First-principles data

At the r²SCAN + Landauer transport level, W at the interface of a Σ7 (0001) twist bicrystal of hcp Ru (solute in place of Ru, solute density per area 0.75 nm⁻²) (remark: this method missed its lab check on pure metals' clean boundaries; may not be converged) shows a specific resistance added to the clean boundary's of 0.014 fΩ m², a specific resistance of 0.641 fΩ m², a mean electron reflection probability of 51.9 % and a Landauer conductance per area of 0.8103 ×10¹⁵ S/m².
At the PBEsol + Landauer transport level, C at the Σ3 (111)[1-10] symmetric tilt grain boundary in bcc Mo (interstitial occupancy, solute areal density of 1.45×10¹⁴ cm⁻²) (remark: the same calculation in r2SCAN missed its lab check on pure metals' clean boundaries; may not be converged) shows a specific resistance added to the clean boundary's of 0.052 fΩ m², a specific resistance of 0.824 fΩ m², a mean electron reflection probability of 50.8 % and a Landauer conductance per area of 0.6163 ×10¹⁵ S/m².